DFT results

| Crystal | Method | Remark | Result |
|---|---|---|---|
| gas-phase oxidative addition Ir(EtCp)(CO) + NH3 → IrH(EtCp)(NH2)(CO) | transition-state theory with Eckart tunneling on PBE0-D3(BJ)//ωB97X-D3(BJ) | the same calculation in ωB97M-V missed its lab check on rates; needs a change of spin, so may be far slower; overstated, as the saddle lies below the reactants; may be far slower at low pressure; strong spin-orbit coupling is left out | log10 k (k in cm³ molecule⁻¹ s⁻¹, 100 °C, singlet path, high-pressure limit) -9.3; log10 k (k in cm³ molecule⁻¹ s⁻¹, 200 °C, singlet path, high-pressure limit) -9.8; log10 k (k in cm³ molecule⁻¹ s⁻¹, 300 °C, singlet path, high-pressure limit) -10.4; log10 k (k in cm³ molecule⁻¹ s⁻¹, 400 °C, singlet path, high-pressure limit) -10.9 |
| homogeneous gas-phase protolytic reaction between RuH(O)F₃ and H₂ producing RuH₂(O)F₂ and HF | transition-state theory with Eckart tunneling on PW6B95-D3(BJ)//ωB97X-D3(BJ) | the same calculation in ωB97M-V missed its lab check on rates; a species has a lower, rearranged form | log10 of the high-pressure-limit rate constant (cm³ molecule⁻¹ s⁻¹) at 100 °C -27.0; log10 of the high-pressure-limit rate constant (cm³ molecule⁻¹ s⁻¹) at 200 °C -23.9; log10 of the high-pressure-limit rate constant (cm³ molecule⁻¹ s⁻¹) at 300 °C -21.8; log10 of the high-pressure-limit rate constant (cm³ molecule⁻¹ s⁻¹) at 400 °C -20.3 |